Simulation summary

alpha-quartz SiO$_2$ [No. 154], N atom occupying an O lattice site (N$_\text{O}$), charge 0, spin 1/2, about C1 symmetry, nucleus: O with 2 Si at 1.61 Å, 2.66 Å from the atom with the most spin
functional: HSE06
a$_{iso}$(¹⁷O): -12.0 MHz
anisotropic ¹⁷O hyperfine coupling constant b (A∥ = a + 2b): -4.74 MHz
nuclear quadrupole coupling constant of ¹⁷O: -5.20 MHz
asymmetry parameter of the electric-field-gradient (EFG) tensor: 0.20
Voronoi atomic spin population ρ: 0.025 electrons
s-projected spin magnetization within the atom's PAW sphere: 0.002 electrons

α-Al$_2$O$_3$ [No. 167], interstitial N (N$_\text{i}$), charge 0, spin 1/2, about C1 symmetry, nucleus: O with 1 N at 1.31 Å and 1 Al at 1.72 Å, 1.31 Å from the atom with the most spin
functional: HSE06
a$_{iso}$(¹⁷O): -38.3 MHz
anisotropic ¹⁷O hyperfine coupling constant b (A∥ = a + 2b): -68.3 MHz
nuclear quadrupole coupling constant of ¹⁷O: 11.1 MHz
asymmetry parameter of the electric-field-gradient (EFG) tensor: 0.79
Voronoi atomic spin population ρ: 0.367 electrons
s-projected spin magnetization within the atom's PAW sphere: 0.007 electrons

monoclinic HfO2 [P21/c], Sn on Hf's site next to interstitial H, charge 0, spin 1/2, about C1 symmetry, nucleus: O with 3 Hf at 2.12 to 2.20 Å and 1 Sn at 2.24 Å, 2.24 Å from the atom with the most spin
functional: r2SCAN on HSE06 geometries
remark: this charge is never the stable one; in a test radical the isotropic part was over 25% off the all-electron value
a$_{iso}$(¹⁷O): -105 MHz
anisotropic ¹⁷O hyperfine coupling constant b (A∥ = a + 2b): -12.8 MHz